DFT results

r2SCAN+rVV10//rev-vdW-DF2 gives the reaction HCOOH* → HCO* + OH* on Mo(110) precovered with 2.3 (EtCp) per nm² (1.75 nm² cell) (remark: not checked against measurements) a surface reaction energy ΔE, each adsorbate in its own cell of -1.41 eV. r2SCAN+rVV10 predicts that the reaction BH3(g) → BH2* + H* (dissociative adsorption; BH2 goes to the Ge atom and H to the Sn atom) at neighbouring atoms of two dimers in one row (bare Ge and bare Sn) on clean Ge(001) 2×1 (2.56 nm² cell) (remark: this method missed its lab check on barriers) has a barrier height referenced to the adsorbed state of 0.94 eV and a relative energy of the transition state (zero = separated reactants) of -0.54 eV. LC-ωPBE-D3(BJ)/SMD//B3LYP-D4 predicts that the aqueous cleavage of the Ti-N bond of Ti(OOH)(OH)2-NHTi(OH)3 (a cluster model of titanium nitride in peroxide) by HF (3 further explicit waters, etchant at 1 mol/L, a path on which the metal first binds the new group) (remark: this method missed its lab check; includes the metal's uptake of water; the metal may hold too few waters; forms with a further bridge, which can be much lower, were left out) has a Gibbs free energy of the reactant complex relative to the separated reactants at 25 °C of -18.1 kJ/mol, a ΔG‡(TS1) vs. separated reactants (Ti–F formation, 25 °C) of -0.2 kJ/mol, a G(TS2) − G(separated reactants) for the Ti–N bond-breaking step at 25 °C of -10.2 kJ/mol and a ΔG of the product complex vs. separated reactants (25 °C) of -122.3 kJ/mol. rev-vdW-DF2 gives an ordered monolayer of the alkyne C14H26 (Si-H* + R-C≡CH → Si-CH=CHR*, R = dodecyl) on H-passivated Si(110) surface with one H per top-layer Si (remark: this kind of calculation missed its lab check) an energetically most favourable coverage on a per-molecule basis, of 3.19 and 4.79 of 3.19 molecules/nm². ωB97M-V/SMD//B3LYP-D4 with 12 explicit outer waters predicts that aqueous [Hf(C2H5O2)(OH)5]²⁻ (octahedral, singlet, ligand bound by 1 alcohol O, protonated at alcohol O; ligand, in any protonation state: ethylene glycol) has a total IAO charge on the outer water molecules of -0.79 e. hybrid DFT (HSE06) gives As on C's site next to Mg on C's site in C (Fd-3m) (charge 0, spin 1/2, about C3v symmetry, nucleus: Mg with 9 C at 1.82 to 2.19 Å and 1 As at 2.19 Å, part of the defect, 2.19 Å from the atom with the most spin) (remark: the isotropic part lacks core polarization) a ²⁵Mg principal hyperfine coupling constant of smallest magnitude of -35.7 MHz, an intermediate-magnitude principal value of the ²⁵Mg hyperfine tensor of -35.7 MHz and a magnesium-25 hyperfine interaction along the principal axis of strongest coupling of -35.9 MHz. DFT (r2SCAN) gives fluorine at an interstitial site in monoclinic hafnium(IV) oxide (charge -1) a 3rd shortest F–Hf interatomic distance of 2.45 angstrom, a F–Hf stretching force constant for the 3rd nearest Hf atom of -2.4 eV/Å², a F–O distance (5th nearest O atom) of 2.50 angstrom, a spring constant along the line from fluorine to the 5th closest oxygen atom of 3.6 eV/Å², a F–O distance (6th nearest O atom) of 2.56 angstrom and a spring constant along the line from fluorine to the 6th closest oxygen atom of 2.7 eV/Å². RPBE predicts that aluminium arsenide (F-43m, cubic) (in biaxial tension in (111), equal strains in the plane, free along its normal) (remark: not checked against measurements) has a theoretical biaxial strength at the first true-stress peak of 11.9 GPa and a biaxial engineering strain ε_peak corresponding to the peak stress of 20 %. hybrid DFT (HSE06) gives a boron-on-nitrogen antisite defect in c-boron nitride (charge +1, spin 1/2, about Cs symmetry, nucleus: B with 4 N at 1.55 to 1.57 Å, 4.0 Å from the atom with the most spin, mean of 2 alike) (remark: the ground state is unsure) an e²qQ/h for ¹¹B of 0.32 MHz, a nuclear quadrupole coupling asymmetry η of 0.49, a spin density integrated over the atom's Voronoi cell of 0.012 electrons, a s-projected spin magnetization within the atom's PAW sphere of 0.002 electrons and a p-projected spin magnetization within the atom's PAW sphere of 0.009 electrons. RPBE + harmonic transition-state theory predicts that diffusion of interstitial sulfur in cobalt metal (Fm-3m, cubic) (ferromagnetic) (remark: not checked against measurements; most of the impurity would be trapped at vacancies, so a measured diffusivity would be lower) has a log₁₀[D(100 °C)/(m² s⁻¹)] of -23.0, a log₁₀[D(400 °C)/(m² s⁻¹)] of -15.2, a log₁₀[D(800 °C)/(m² s⁻¹)] of -11.6, an effective activation energy of diffusivity, −kB d(ln D)/d(1/T), at 400 °C of 1.30 eV and a log₁₀ of the diffusivity prefactor in m²/s at 400 °C of -5.5. r2SCAN+rVV10 on rev-vdW-DF2 geometries gives an ordered monolayer of the carboxylic acid C5H10O2 (R-COOH → RCOO* + H*, R = butyl, H* on a surface anion) on pristine (001) facet of monoclinic-phase ZrO2 (3.73 molecules per nm², 1 per cell) (remark: this kind of calculation missed its lab check; such changes were mostly too negative; the surface may rebuild to a lower form; includes a rearrangement of the surface) a coating-induced work function change Δφ from the vacuum level shift under flat-band conditions of -1.55 eV. PBE0-D3(BJ)/SMD//B3LYP-D4 with no outer waters and a literature proton hydration energy gives the aqueous equilibrium [AsO2(H3SiO4)(OH)]⁻ ⇌ [AsO3(H3SiO4)]²⁻ + H⁺ (ligand, in any protonation state: silicate) (remark: the same calculation in ωB97M-V/SMD missed its lab check; the method's mean absolute error on like measurements is 4.1 log units) a pK_a at 25 °C of 13.4. PBEsol on rescaled r2SCAN geometries gives the Mn-O pair (Mn on Ru's site and interstitial O) in Ru (P63/mmc) (96-site supercell, 3.22 Å apart, sharing 2 host neighbours, O beside 4 Ru) (remark: not checked against measurements; the functionals find different magnetic states) an E_bind (> 0 attractive, < 0 repulsive) of -0.017 eV. r2SCAN+rVV10 predicts that the reaction P-O + HBr → P-Br + H-O of one molecule with one P-O bond in borophosphosilicate glass (BPSG) with 3 B and 2 P atoms per 14 Si atoms (Si28B6P4O75 cell) (at one 1.56 Å bond picked as typical, with the attacked P bonded to 4 O, and the leaving O to 1 P and 1 Si at an angle of 138° to the bond) (remark: the glass is a bond-switching model) has a zero-point energy correction to the pre-reaction complex energy (relative to the free gas and the empty glass) of 0.05 eV and a zero-point energy correction to the reaction energy (relative to the free gas and the empty glass) of 0.14 eV. ωB97M-V/SMD//B3LYP-D4 predicts that the first transition state in the aqueous cleavage of the Si-Si bond of SiF3-Si(SiH3)(GeH3)2 (a cluster model of SiGe) by HF (3 further explicit waters, etchant at 1 mol/L, associative path; at this point: Si-F forms and H transfer) has a Wiberg bond order (WBO) of the silicon–silicon bond to the leaving group of 0.92, an IAO atomic charge at the Si centre of 1.69 e, a net atomic charge of the leaving Si from IAO population analysis of -0.17 e and a Wiberg index of the developing Si···F bond of 0.14. LAK on r2SCAN geometries gives an O atom (bonded to 3 Ga at 1.82 to 1.99 Å) in amorphous InGaZnO_x (In/Ga/Zn molar ratio 1/4/1) (defect-free, quenched sample 7) (remark: such values missed their lab check; a learned potential made the glass) a ¹⁷O NMR quadrupolar coupling parameter C_Q of 3.71 MHz.